formula	space group	case	functional	E_surf [J m-2]
AuIrBa₂Ge	#129	(110) slab, film thickness 4.3 Å	DFT-PBEsol	0.70
β-RbSiH₃	-	(110) slab, film thickness 14.0 Å	r2SCAN+D3(BJ)	0.23